Computed values

## In2BiP (I-42d)
r2SCAN+rVV10 results
total magnetic moment per atom: 0.0 Bohr magnetons per atom

## Tm4Ir7Ge6 (Im-3m)
DFT-r2SCAN results
resistivity ρ at 300 K: 39 μΩ·cm